Computed values

(110) slab in vacuum with 10 cation layers cleaved from bulk rock-salt ZnO (space group Fm-3m), bare
functional: one-shot HSE06 on r2SCAN+rVV10 orbitals and geometries
remark: this method missed its lab check; the k-mesh can miss a band edge
ionisation energy (from the bulk band edge, mean of both faces): 6.62 eV

In2O3 with an amorphous structure, In atom (bonded to 5 O and 1 H; to 5 O without the defect; 1.87 Å from the defect) at interstitial H (charge -1; as H on metal; nearest metals In at 1.9 Å, In at 1.9 Å, In at 2.7 Å, In at 2.7 Å and In at 3.4 Å)
functional: r²SCAN
remark: such values missed their lab check, which had only other elements; a learned potential made the glass; usually not the lowest form at this charge; includes a lasting rearrangement of the glass
quadrupole coupling C_Q of ¹¹⁵In: 152 MHz
field-gradient asymmetry η: 0.45

B in place of one Si atom 5.4 Å below the Si-terminated C49-TiSi2(021) surface, axes a < c < b
functional: rev-vdW-DF2
remark: the real surface would probably be partly covered by its own adatoms
height of B above the clean surface's top atoms: -5.35 Å
displacement of B from the lattice site: 0.29 Å
distance from B to the nearest Si: 2.07 Å
Bader charge of B: -1.37 e
largest displacement of a host atom: 0.21 Å

Cl on O's site in amorphous In-Ga-Zn oxide (In:Ga:Zn = 3:1:1), at an O site originally bonded to Zn at 2.00 Å, Zn at 2.06 Å, In at 2.12 Å, In at 2.21 Å, Fermi level at the conduction band minimum, against ½Cl2 and ½O2
functional: DD-PBE0
remark: a learned potential made the glass; not checked against measurements; one site in one model
formation energy (charge +1): 1.80 eV